Q: What does r2SCAN+rVV10 give for initially bare Si(100), with buckled dimers (p(2×2)), after adsorbing 8.5 F per nm² (1.18 nm² cell) (remark: a rebuilt layer, which a real surface needn't reach; from a provisional projection)?
A: The initial mean ICOHP of intact Si–Si backbonds, surface Si later bonded to 1 added F is -5.59 eV and the final-state average ICOHP of the unbroken back bonds to Si of surface Si atoms having 1 added F neighbors is -5.52 eV.

Task: estimate the r2SCAN+rVV10 result for initially bare β-Si3N4(10-10), after adsorbing 4.5 HF per nm² (1.32 nm² cell) (remark: a rebuilt layer, which a real surface needn't reach; from a provisional projection).
Answer: mean ICOHP in the starting surface of the nitrogen–silicon back bonds that remain intact, surface N subsequently bonded to 1 added H -10.63 eV and avg. ICOHP (N–Si back bonds, intact), after modification, surface N bound to 1 added H -8.45 eV